Fe2Ac2Si2C [C2/m, No. 12] by r2SCAN meta-GGA → E_form -0.41 eV atom⁻¹